Formula & Case & Theory & Remark & Distance from the Ba atom to its nearest neighbour, O (charge +4) [Å] & Displacement of the Ba atom from the lattice site (charge +4) [Å] & Distance from the Ba atom to its nearest neighbour, O (charge +2) [Å] & Displacement of the Ba atom from the lattice site (charge +2) [Å] & Distance from the Ba atom to its nearest neighbour, O (charge 0) [Å] & Displacement of the Ba atom from the lattice site (charge 0) [Å] \\
\hline
baddeleyite-type hafnia & Ba on the Hf site & r2SCAN meta-GGA & this charge state isn't settled & 2.38 & 0.63 & 2.40 & 0.88 & 2.35 & 0.36 \\